Crystal & Symmetry & Case & Functional & Remark & Formation enthalpy [eV] \\
\hline
trigonal NbWSe3Te & P3m1, trigonal & neutral selenium-site vacancy (V_Se) (site 2 of 6), 48-atom supercell, elemental reference states & HSE06 hybrid DFT & doubtful: it includes the strain energy of another functional's geometry & 3.73 \\
Mg3Pd2AuGa3 & P-62m & neutral Au-on-Ga antisite, 27-atom cell, from the pure elements & r2SCAN meta-GGA & doubtful & 0.04 \\
triclinic AuAsTe & P-1, triclinic & neutral interstitial argon (Ar_i), 30-atom supercell, elemental reference states & r2SCAN meta-GGA & doubtful: it includes the strain energy of another functional's geometry & 3.19 \\
tetragonal ScTiAl6 & P4/mmm, tetragonal & neutral scandium on the aluminum site (Sc_Al) (next to 8 Al and 4 Ti), 32-atom supercell, elemental reference states & PET-OMat-S (machine-learned potential) & - & 0.31 \\
hexagonal SrPt3Si2 & P6_3/mmc, hexagonal & neutral silicon on the platinum site (Si_Pt) (12-fold site), 36-atom supercell, elemental reference states & DFT (PBEsol) & doubtful & 1.09 \\
GaAl7P4As4 & P1 & neutral P vacancy (site 4 of 4), 32-atom cell, from the pure elements & DFT (PBEsol) & - & 3.56 \\
trigonal SrH2S2 & P-3m1, trigonal & neutral sulfur-site vacancy (V_S), 45-atom supercell, elemental reference states & PET-OMat-S+D3(BJ) (machine-learned potential) & - & 2.31 \\
monoclinic MgMnBi2S4Cl2 & C2/m, monoclinic & neutral chlorine interstitial (Cl_i), 30-atom supercell, elemental reference states & r2SCAN meta-GGA & not the ground state & 1.09 \\
monoclinic Cu2CoSiO5 & C2/m, monoclinic & neutral silicon on the cobalt site (Si_Co), 36-atom supercell, elemental reference states & HSE06 hybrid DFT & doubtful: it includes the strain energy of another functional's geometry & 0.26 \\
trigonal Ti5NbCN5 & P3m1, trigonal & neutral nitrogen-site vacancy (V_N) (site 5 of 5), 48-atom supercell, elemental reference states & HSE06 hybrid DFT & doubtful: it includes the strain energy of another functional's geometry & 2.68 \\
tetragonal HfPd2In & P4/mmm, tetragonal & neutral indium on the palladium site (In_Pd), 32-atom supercell, elemental reference states & BEEF-vdW & doubtful: it includes the strain energy of another functional's geometry & 1.93 \\
LaAu3In4 & P4/mmm & neutral In interstitial, 32-atom cell, from the pure elements & optPBE-vdW & doubtful: it includes the strain energy of another functional's geometry & 1.81 \\
HfFeCo4 & F-43m & neutral Fe-on-Hf antisite, 24-atom cell, from the pure elements & HSE06 hybrid DFT & doubtful: it includes the strain energy of another functional's geometry & 0.71 \\
hexagonal Zr5Sn3S & P6_3/mcm, hexagonal & neutral tin interstitial (Sn_i), 36-atom supercell, elemental reference states & r2SCAN+D3(BJ) & doubtful: it includes the strain energy of another functional's geometry & 5.28 \\
orthorhombic Sr5Ge2Sb & Fmmm, orthorhombic & neutral germanium-site vacancy (V_Ge), 32-atom supercell, elemental reference states & r2SCAN+SOC & doubtful: it includes the strain energy of another functional's geometry & 2.63 \\
tetragonal FeIr6Pt & P4/mmm, tetragonal & neutral iron-site vacancy (V_Fe), 32-atom supercell, elemental reference states & r2SCAN meta-GGA & - & 2.59 \\
trigonal Hf6NbSn2 & P31m, trigonal & neutral niobium on the hafnium site (Nb_Hf) (11-fold site), 27-atom supercell, elemental reference states & MACE-MPA-0 (machine-learned potential) & doubtful: it relaxed to a cell whose proportions differ from the given one's by over 8% & 0.65 \\
MgTa3B8 & P6/mmm & neutral B vacancy (site 2 of 2), 48-atom cell, from the pure elements & DFT (PBEsol) & - & 0.26 \\
tetragonal NbPt5Pd2 & I4/mmm, tetragonal & neutral niobium on the palladium site (Nb_Pd), 32-atom supercell, elemental reference states & r2SCAN meta-GGA & - & -2.06 \\
RuRhZnSn & F-43m & neutral Sn-on-Rh antisite, 32-atom cell, from the pure elements & MACE-MPA-0 (machine-learned potential) & - & 2.85 \\
tetragonal WPt9In2 & P4/mmm, tetragonal & neutral platinum on the indium site (Pt_In), 24-atom supercell, elemental reference states & HSE06 hybrid DFT & doubtful: it includes the strain energy of another functional's geometry & 2.15 \\
tetragonal CaNi2SiAs & I4mm, tetragonal & neutral nickel-site vacancy (V_Ni), 25-atom supercell, elemental reference states & r2SCAN meta-GGA & - & 1.10 \\
tetragonal Mo4Cr5 & I4/mmm, tetragonal & neutral chromium-site vacancy (V_Cr) (14-fold site), molybdenum-rich, 27 atoms/cell & SG4 & doubtful: it includes the strain energy of another functional's geometry & 2.85 \\
MnPt2Ag & P4/mmm & neutral Ag-on-Mn antisite, 32-atom cell, from the pure elements & MACE-MPA-0 (machine-learned potential) & - & 1.14 \\